Computed values

monoclinic hafnia, Si_{Hf}–Si_{Hf} pair, defect charge -1, electron spin 1/2, point symmetry ~C1 by HSE06 (remark: this charge is never the stable one) → net spin on all the Hf atoms 0.03 electrons, net spin on all the O atoms 0.36 electrons, net spin on all the Si atoms 0.61 electrons